Simulation summary

crystal, symmetry, functional, energy of mixing from Sr2NiH4 and Ba2NiH4 in the I4/mmm structure [meV/atom]
BaSr3Ni2H8, Amm2, RPA@r²SCAN, 13.37